At the DFT-PBE level, rhombohedral TiCrSe3 (space group R3c) shows a density of states within about 0.2 eV of the Fermi level of 0.657 states/eV per atom and a spin polarisation near the Fermi level of -23.92 %. At the DFT (LDA) level, NaMoSe3 (space group Pm-3m) shows a bulk modulus of 79 GPa.